Sc4Pt2Ga5 (P2/m) was studied in r²SCAN, where its main component Vzz of the EFG tensor at Pt equals 36.9 ×10²¹ V/m² and its EFG asymmetry parameter η at the Pt site equals 0.30.
Within r²SCAN, Y3Mg3Rh2Ir (P-62m) is found to have a main component Vzz of the EFG tensor at Ir of 3.74 ×10²¹ V/m², an EFG asymmetry parameter η at the Ir site of 0.00, an unsigned quadrupole coupling constant (QCC) of Ir of 73.9 MHz and a max. NQR freq. (Ir) of 36.9 MHz.